DFT results

At the HSE06 level, LaTaO4 (space group P-4m2) shows a computed band gap of 3.55 eV.

According to PBEsol, a two-dimensional crystal of In$_{3}$GaTe$_{2}$Se$_{2}$ (uniaxial strain ε$_{yy}$ = -1%, y in-plane and ⊥ shortest lattice vector) has a computed band gap of 1.29 eV.